DFT results

ordered Hg$_{0.5}$Cd$_{0.5}$Te (space group P-4m2, #115) | r2SCAN+rVV10 | rms displacement at 298 K (Hg, c) 0.215 Å | rms displacement at 298 K (Hg, perpendicular to c) 0.196 Å | rms displacement at 298 K (Cd, c) 0.164 Å | rms displacement at 298 K (Cd, perpendicular to c) 0.170 Å | rms displacement at 298 K (Te, c) 0.145 Å | rms displacement at 298 K (Te, perpendicular to c) 0.149 Å